## (001)-oriented anatase TiO2 after surface hydroxylation (4.7 × 10¹⁴ terminal OH groups/cm²), surface Ti atom (bonded to 6 O; 1.5 Å below the adsorbate-free surface's top heavy atom) beside the adsorbed product of the step O-Ti(OMe)3* + H2O → O-Ti(OH)(OMe)2* + MeOH (earlier: Ti(OMe)4 monomer binds at O-H and loses OMe as MeOH), coverage 0.78 × 10¹⁴ cm⁻²
HSE06 ΔSCF on r2SCAN+rVV10 geometries results
remark: its lab check passed, but had no case like this; the real surface's full reconstruction is left out; the product may have lower forms; less sure for a transition metal in a compound
Ti 2p3/2 chemical shift referenced to the substrate's own Ti 2p3/2 line: -0.01 eV